Computed values

| Formula | Symmetry | Case | Functional | Remark | Result |
|---|---|---|---|---|---|
| 6H-BaRuO3 | P63/mmc | Rb substituting for Ba (site 1 of 2), 1 in 6 | r²SCAN | - | substitution energy 3.36 eV |
| Tl$_2$Cu$_2$ZrS$_4$ | C2/m, no. 12 | - | vdW-DF3-opt1 | - | calculated widest gap near the Fermi level 0.228 eV; calculated gap between filled and empty levels 0.228 eV |
| In$_5$N$_2$PAs$_2$ | Cm, no. 8 | S$_\text{As}$, 1 in 6 | AM05 | - | density of states within about 0.4 eV of the Fermi level 0.120 states/eV per atom |
| Ba₂AgCuTe₂F₂ | P4̄m2, No. 115 | neutral tellurium-site vacancy, 32-atom simulation cell, with respect to the elemental phases | HSE | doubtful: it includes the strain energy of another functional's geometry | formation energy 2.24 eV |
| TeAsCl | - | neutral Te vacancy in a sheet, 36-atom cell | HISS | doubtful | electron affinity 4.80 eV |
| Ba$_2$IrGaN | P4/mmm, no. 123 | Sr$_\text{Ba}$, 1 in 12 | HSE | - | density of states within about 0.4 eV of the Fermi level 0.507 states/eV per atom |
| Sr$_3$Cd$_2$P$_4$ | C2/m, no. 12 | Si$_\text{P}$ (8-fold site), 1 in 16 | r2SCAN+D3(BJ)-ATM | doubtful: the moment doesn't fit the electron count, so bands are partly filled on this k-mesh | net spin moment of the cell 0.556 μB; largest spin moment on one atom 0.107 μB |
| Ba₂IrZnO₆ | Fm3̄m | S substitutional on O, doped with 16.7% sulfur | HLE16 | not the ground state | net spin moment of the cell 3 μB; largest spin moment on one atom 1.330 μB |